Simulation summary

Q: What does r²SCAN+rVV10 give for the reaction La* + 3 F* + H2(g) → La vacancy + LaHF2(g) + HF(g) at a top La atom (originally bonded to 9 F) on LaF3(0001) (1.33 nm² cell) (remark: this method missed its lab check on which materials etch)?
A: The overall reaction energy per removed atom is 8.81 eV.

Q: What does ωB97M-V//r²SCAN+rVV10 give for the reaction Hf* + 4 F* + 2 Zn(C2H5)2(g) → Hf vacancy + HfF2(C2H5)2(g) + 2 ZnF(C2H5)(g) at a top Hf atom (originally bonded to 6 F) on (100) surface of HfF4 (1.52 nm² slab cell) (remark: r2SCAN+rVV10 missed its lab check on which materials etch)?
A: The overall reaction energy per removed atom is 5.91 eV.

Task: estimate the ωB97M-V//r²SCAN+rVV10 result for the reaction Zr* + 4 F* + 3 HI(g) → Zr vacancy + ZrFI3(g) + 3 HF(g) at a top Zr atom (originally bonded to already come out onto the surface, 6.4 Å from its site, and has 6 F) on fluorinated m-ZrO2(-111), F areal density 18.0 × 10¹⁴ cm⁻² (rebuilt surface geometry, in-plane cell area 1.33 nm²) (remark: r2SCAN+rVV10 missed its lab check on which materials etch; the surface has many rebuilt forms, and lower ones may exist; the surface is metastable, as it has a lower form).
Answer: overall reaction energy per removed atom 3.59 eV

Task: estimate the RPBE//r²SCAN+rVV10 result for the reaction Al* + 3 F* + 2 CH3OH(g) → Al vacancy + AlF(OCH3)2(g) + 2 HF(g) at a top Al atom (originally bonded to 3 O and 3 F) on fluorine-passivated α-Al2O3(0001) with 15.3 fluorine atoms per nm² (1.37 nm² slab cell) (remark: r2SCAN+rVV10 missed its lab check on which materials etch).
Answer: overall reaction energy per removed atom 3.52 eV

Task: estimate the r²SCAN+rVV10 result for the reaction Zr* + 4 F* + 2 Ga(NMe2)3(g) → ZrF2(NMe2)2(g) + 2 GaF(NMe2)2(g) at the added Zr atom (originally bonded to 6 F) on β-ZrF4(100) with one added ZrF4 unit (1.54 nm² cell) (remark: this method missed its lab check on which materials etch).
Answer: overall reaction energy per removed atom 2.88 eV

Q: What does HSE06-D3(BJ)//r²SCAN+rVV10 give for the etch reaction 1/2 In2O3(s) + 3 HCl(g) + 2 N2H4(g) → InCl3(N2H4)2(g) + 1.5 H2O(g) of periodic bulk crystal of In2O3 [Ia-3] (remark: only r2SCAN+rVV10 has a lab check's verdict)?
A: The overall reaction energy per removed atom is -2.61 eV.

Q: What does ωB97M-V//r²SCAN+rVV10 give for the reaction Al* + 3 F* + 3 Ga(NMe2)3(g) → Al(NMe2)3(g) + 3 GaF(NMe2)2(g) at the added Al atom (originally bonded to 5 F) on α-AlF3(01-12) with one added AlF3 unit (1.92 nm² cell) (remark: r2SCAN+rVV10 missed its lab check on which materials etch)?
A: The overall reaction energy per removed atom is 4.30 eV.

Q: What does r²SCAN+rVV10 give for the reaction Li* + F* + Ga(NMe2)3(g) → Li vacancy + Li(NMe2)(g) + GaF(NMe2)2(g) at a top Li atom (originally bonded to 5 F) on (100) surface of LiF (1.18 nm² slab cell) (remark: this method missed its lab check on which materials etch)?
A: The overall reaction energy per removed atom is 5.16 eV.

Task: estimate the RPBE//r²SCAN+rVV10 result for the reaction Ga* + 3 F* + 2 HCOOH(g) → Ga vacancy + GaF(HCOO)2(g) + 2 HF(g) at a top Ga atom (originally bonded to 5 F) on fivefold site of GaF3(01-12) (2.01 nm² slab cell) (remark: r2SCAN+rVV10 missed its lab check on which materials etch).
Answer: overall reaction energy per removed atom 2.06 eV

Q: What does HSE06-D3(BJ)//r²SCAN+rVV10 give for the reaction Ni* + 2 Cl* + THF(g) → Ni vacancy + NiCl2(THF)(g) at a top Ni atom (originally bonded to 5 Cl) on (10-14) surface of NiCl2 (1.44 nm² slab cell) (remark: not checked against measurements)?
A: The overall reaction energy per removed atom is 2.29 eV.

Task: estimate the r²SCAN+rVV10 result for the reaction Hf* + 4 F* + 4 HCl(g) → Hf vacancy + HfCl4(g) + 4 HF(g) at a top Hf atom (originally bonded to 6 F) on amorphous HfF4 (1.39 nm² cell) (remark: this method missed its lab check on which materials etch; one site of one small amorphous model).
Answer: overall reaction energy per removed atom 3.76 eV

Task: estimate the RPBE//r²SCAN+rVV10 result for the reaction Hf* + 4 Cl* + HNMe2(g) → Hf vacancy + HfCl3(NMe2)(g) + HCl(g) at a top Hf atom (originally bonded to 4 O and 3 Cl) on chlorinated (-111) facet of m-HfO2 carrying 9.2 Cl per square nanometre (1.31 nm² slab cell) (remark: r2SCAN+rVV10 missed its lab check on which materials etch; includes the strain of a crowded layer; may include a rearrangement of the surface).
Answer: overall reaction energy per removed atom -1.59 eV

Q: What does RPBE//r²SCAN+rVV10 give for the reaction Mg* + 2 F* + 2 CO(g) → Mg vacancy + MgF2(CO)2(g) at a top Mg atom (originally bonded to 5 F) on (110) surface of MgF2 (1.58 nm² slab cell) (remark: not checked against measurements)?
A: The overall reaction energy per removed atom is 3.77 eV.

Task: estimate the rev-vdW-DF2//r²SCAN+rVV10 result for the etch reaction Co(s) + 2 HCl(g) + 2 PMe3(g) → CoCl2(PMe3)2(g) + H2(g) of bulk Co [P63/mmc] (remark: only r2SCAN+rVV10 has a lab check's verdict; another spin state is close in energy).
Answer: overall reaction energy per removed atom -1.36 eV

Q: What does ωB97M-V//r²SCAN+rVV10 give for the etch reaction ScF3(s) + 2 pyridine(g) → ScF3(py)2(g) (py = pyridine) of periodic bulk crystal of ScF3 [Pm-3m] (remark: only r2SCAN+rVV10 has a lab check's verdict)?
A: The overall reaction energy per removed atom is 1.10 eV.

Task: estimate the RPBE//r²SCAN+rVV10 result for the reaction Y* + 3 F* + CH4(g) → Y vacancy + YF2(CH3)(g) + HF(g) at a top Y atom (originally bonded to 8 F) on YF3(010) (1.66 nm² cell) (remark: r2SCAN+rVV10 missed its lab check on which materials etch).
Answer: overall reaction energy per removed atom 6.16 eV

Task: estimate the RPBE//r²SCAN+rVV10 result for the reaction Ga* + 3 F* + CO(g) → Ga vacancy + GaF3(CO)(g) at a top Ga atom (originally bonded to 3 F and 2 O) on fluorinated beta-Ga2O3(010), 11.6 F/nm² (1.37 nm² slab cell) (remark: not checked against measurements; the surface is metastable, as it has a lower form).
Answer: overall reaction energy per removed atom 1.87 eV

Q: What does ωB97M-V//r²SCAN+rVV10 give for the reaction Zn* + 2 F* + SiH4(g) → Zn vacancy + ZnHF(g) + SiH3F(g) at a top Zn atom (originally bonded to 4 F and 1 O) on fluorinated wurtzite ZnO(10-10) with 11.9 F/nm² (1.34 nm² slab cell) (remark: r2SCAN+rVV10 missed its lab check on which materials etch; the surface is metastable, as it has a lower form)?
A: The overall reaction energy per removed atom is 1.75 eV.

Q: What does rev-vdW-DF2//r²SCAN+rVV10 give for the etch reaction BaF2(s) + 2 PEt3(g) → BaF2(PEt3)2(g) of periodic bulk crystal of BaF2 [Fm-3m] (remark: only r2SCAN+rVV10 has a lab check's verdict)?
A: The overall reaction energy per removed atom is 2.51 eV.

Q: What does rev-vdW-DF2//r²SCAN+rVV10 give for the etch reaction Rh(s) + 2 HCl(g) + 3 CO(g) → RhCl2(CO)3(g) + H2(g) of Rh bulk crystal [Fm-3m] (remark: only r2SCAN+rVV10 has a lab check's verdict)?
A: The overall reaction energy per removed atom is -1.01 eV.

Task: estimate the r²SCAN+rVV10 result for the etch reaction ZnF2(s) + 2 H2(g) → ZnH2(g) + 2 HF(g) of periodic bulk crystal of ZnF2 [P42/mnm].
Answer: overall reaction energy per removed atom 3.90 eV

Task: estimate the rev-vdW-DF2//r²SCAN+rVV10 result for the reaction Cu* + HI(g) + PMe3(g) → CuI(PMe3)(g) + 0.5 H2(g) at the added Cu atom (originally bonded to 3 Cu) on Cu(111) with an adatom (1.37 nm² cell) (remark: not checked against measurements).
Answer: overall reaction energy per removed atom -1.37 eV

Q: What does RPBE//r²SCAN+rVV10 give for the etch reaction ZnCl2(s) + THF(g) → ZnCl2(THF)(g) of periodic bulk crystal of ZnCl2 [Pna21] (remark: only r2SCAN+rVV10 has a lab check's verdict)?
A: The overall reaction energy per removed atom is 0.08 eV.

Task: estimate the RPBE//r²SCAN+rVV10 result for the reaction Co* + 2 Cl* + 2 Hacac(g) → Co vacancy + Co(acac)2(g) + 2 HCl(g) at a top Co atom (originally bonded to 5 Cl) on (10-14) surface of CoCl2 (1.49 nm² slab cell) (remark: r2SCAN+rVV10 missed its lab check on which materials etch; another spin state is close in energy; its electronic state is in doubt).
Answer: overall reaction energy per removed atom 0.81 eV

Q: What does r²SCAN+rVV10 give for the reaction Sn* + 4 F* + 2 H2(g) → Sn vacancy + SnH2F2(g) + 2 HF(g) at a top Sn atom (originally bonded to 5 O and 1 F) on fluorinated rutile SnO2(110), with 9.3 F per nm² (1.29 nm² cell) (remark: this method missed its lab check on which materials etch; sensitive to the slab's thickness)?
A: The overall reaction energy per removed atom is 6.51 eV.

Q: What does HSE06-D3(BJ)//r²SCAN+rVV10 give for the etch reaction NiO(s) + 2 HCl(g) + 2 NMe3(g) → NiCl2(NMe3)2(g) + H2O(g) of periodic bulk crystal of NiO [Fm-3m] (remark: only r2SCAN+rVV10 has a lab check's verdict)?
A: The overall reaction energy per removed atom is -1.63 eV.

Task: estimate the RPBE//r²SCAN+rVV10 result for the etch reaction SrF2(s) + CH4(g) → SrF(CH3)(g) + HF(g) of bulk SrF2 [Fm-3m] (remark: only r2SCAN+rVV10 has a lab check's verdict).
Answer: overall reaction energy per removed atom 5.95 eV

Q: What does rev-vdW-DF2//r²SCAN+rVV10 give for the etch reaction MgCl2(s) + 2 iPrOH(g) → Mg(OiPr)2(g) + 2 HCl(g) of periodic bulk crystal of MgCl2 [R-3m] (remark: only r2SCAN+rVV10 has a lab check's verdict)?
A: The overall reaction energy per removed atom is 4.02 eV.

Q: What does ωB97M-V//r²SCAN+rVV10 give for the etch reaction MgO(s) + 2 HCl(g) + NH3(g) → MgCl2(NH3)(g) + H2O(g) of periodic bulk crystal of MgO [Fm-3m] (remark: only r2SCAN+rVV10 has a lab check's verdict)?
A: The overall reaction energy per removed atom is 0.20 eV.

Q: What does rev-vdW-DF2//r²SCAN+rVV10 give for the reaction La* + 3 Cl* + CH4(g) → La vacancy + LaCl2(CH3)(g) + HCl(g) at a top La atom (originally bonded to 8 Cl) on (10-10) surface of LaCl3 (1.96 nm² slab cell) (remark: r2SCAN+rVV10 missed its lab check on which materials etch)?
A: The overall reaction energy per removed atom is 7.17 eV.

Q: What does r²SCAN+rVV10 give for the reaction Mn* + 2 Cl* + PMe3(g) → Mn vacancy + MnCl2(PMe3)(g) at a top Mn atom (originally bonded to 5 Cl) on (10-14) surface of MnCl2 (1.58 nm² slab cell) (remark: not checked against measurements)?
A: The overall reaction energy per removed atom is 1.65 eV.

Q: What does HSE06-D3(BJ)//r²SCAN+rVV10 give for the etch reaction CaF2(s) + 2 Hhfac(g) → Ca(hfac)2(g) + 2 HF(g) of periodic bulk crystal of CaF2 [Fm-3m] (remark: only r2SCAN+rVV10 has a lab check's verdict)?
A: The overall reaction energy per removed atom is 2.81 eV.